Computed values

- chalcopyrite CuInSe2, H in an interstitial position (H(i)), in the growth that favours it most: r2SCAN with HSE06 band edges formation energy with the Fermi level at midgap 1.47 eV
- argutite (GeO2), F at the O position complexed with a Ge vacancy (FO–VGe): HSE (remark: the host may rearrange around F_O–v_Ge(0); F_O–v_Ge can rearrange into a lower defect) E(0/2−) - E_VBM 1.48 eV, E_CBM - E(0/2−) 2.26 eV
- Ca3SnS4 [P4/mmm], (001) surface, ending in CaS over CaS and CaS, from the bulk band edges: HSE valence band maximum below the vacuum level 3.1 eV
- 4H-SiC, As at the Si position complexed with Ga at the Si position (AsSi–GaSi): r²SCAN binding energy of the complex (positive = bound) for As(Si)⁺ + Ga(Si)⁻ ⇌ (As(Si)–Ga(Si))⁰ 0.46 eV
- MgNiO2 [I41/amd], (101) surface, ending in MgO over NiO: r2SCAN+U computed surface band gap 2.74 eV
- Mg2InPN4 [Pmn21], Sn at the In position (SnIn), in equilibrium with the phases into which the crystal would decompose: r2SCAN with HSE06 band edges (remark: further charges may be stable) defect formation energy ΔHD,q (q = +1, EF = EV) -1.24 eV, defect formation energy ΔHD,q (q = -1, EF = EV) 4.79 eV
- potassium lithium indium arsenide (K2LiInAs2) [Cmce], H in an interstitial position (H(i)): HSE E(+/−) - E_VBM 1.16 eV, E_CBM - E(+/−) 0.26 eV
- intermetallic Nb2RhPt [I4/mmm], (001)-oriented surface, outermost layer 2 Nb, subsurface RhPt: r²SCAN work function Φ 4.8 eV
- magnesium oxide (MgO), Sc at the Mg position complexed with a Mg vacancy (ScMg–VMg): HSE (remark: shallow levels aren't counted) highest stable charge state 2 e, lower limit of the stable charge-state range -1 e
- baryte (BaSO4), H in an interstitial position (H(i)): HSE E(+/−) - E_VBM 4.34 eV, E_CBM - E(+/−) 3.77 eV
- aeschynite-type YCrWO6, (210)-oriented surface, outermost layer O (out of 7 O), subsurface 3 O, O, YW, Cr, CrW, 6 O (out of 7 O) and O: r2SCAN+U Cr magnetic moment (topmost sites, within atomic spheres) 2.35 Bohr magnetons
- magnesium beryllium tin phosphide (MgBeSn2P4) [I-4], H in an interstitial position (H(i)), in the growth that favours it most: r2SCAN with HSE06 band edges defect formation energy ΔHD,q (q = +1, EF = EV) 0.55 eV, defect formation energy ΔHD,q (q = 0, EF = EV) 2.07 eV, defect formation energy ΔHD,q (q = -1, EF = EV) 3.04 eV
- Si2N2O [Cmc21], vacancy of O next to a vacancy of Si: HSE (remark: the host may rearrange around v_O–v_Si(+2); a lower state of v_O–v_Si(+2) may be missing) metastable E(2+/+) - E_VBM 2.49 eV, metastable E_CBM - E(2+/+) 4.11 eV
- ZnGa2SiAs4 [I-42m], Sn at the Ga position (SnGa), in the growth that favours it most: r2SCAN with HSE06 band edges formation energy with the Fermi level at midgap 0.49 eV
- thallium ytterbium sulfide (TlYbS2) [R-3m], (10-14)-oriented surface, outermost layer S, subsurface TlYb: r²SCAN Yb magnetic moment (topmost sites, within atomic spheres) 0.68 Bohr magnetons
- BaAgTeF [P4/nmm], F vacancy: HSE E(+/0) - E_VBM 1.57 eV, E_CBM - E(+/0) 0.95 eV
- Ag2CdSiS4 [Pmn21], (110)-oriented surface, outermost layer Cd, subsurface S, from the bulk band edges: HSE valence band maximum below the vacuum level 6.0 eV
- hafnium copper germanide (HfCuGe) [Pnma], (001)-oriented surface, outermost layer Cu, subsurface Ge: r²SCAN work function Φ 4.5 eV
- ScInS3 [Cmc21], Sc vacancy: r2SCAN+rVV10 with HSE06 band edges (remark: further charges may be stable) E_ZPL (electron capture, initial charge -2) 1.40 eV, dFC (electron capture, initial charge state -2) 0.41 eV, average vibrational quantum for electron capture by a centre of charge -2 31 meV, lower-bound estimate of the Huang–Rhys parameter S for electron trapping in charge state -2 13.4, classical barrier height Eb for radiationless electron capture at defect charge -2 0.59 eV, peak emission energy Eem for electron capture at charge -2 (if radiative) 0.99 eV
- rock-salt EuS [Fm-3m], (110)-oriented surface, outermost layer EuS, subsurface EuS: r2SCAN+rVV10 outward shift δz of outer Eu atoms with respect to mid-slab -0.11 Å, outward shift δz of outer S atoms with respect to mid-slab -0.03 Å
- ordered ZnTe0.75Se0.25 [P-43m], Se vacancy (VSe): HSE E(2+/0) - E_VBM 1.10 eV, E_CBM - E(2+/0) 0.98 eV
- lanthanum iridium oxide (La2IrO5) [I4/m], (101)-oriented surface, outermost layer O, subsurface O and La: r²SCAN outward shift δz of outer O atoms with respect to mid-slab -0.12 Å
- Cs3Bi2Br9 [P-3m1], (10-10) surface, ending in half a plane of CsBr over 2 Br, from the bulk band edges: HSE valence band maximum below the vacuum level 6.4 eV
- AgGaSe2 [Pmn21], (100) surface, ending in AgGaSe2 over AgGaSe2: r2SCAN+rVV10 outward shift δz of outer Ag atoms with respect to mid-slab -0.61 Å, outward shift δz of outer Ga atoms with respect to mid-slab -0.60 Å